First-principles data

Cd7S5Se2 in C2/m; DFT (r2SCAN); density: 6.224 g/cc; average nearest-neighbor distance ⟨d_NN⟩: 2.709 Å; lattice constant a: 17.01 Å; unit-cell parameter b: 3.907 Å; cell parameter along the c axis: 9.570 Å; interaxial angle β in the conventional cell: 112.0 degrees
C3H6S in P21/c, pressure: 1.5 GPa; r²SCAN+D3(BJ); hole eff. mass (directional harmonic avg.): 2.243 m_0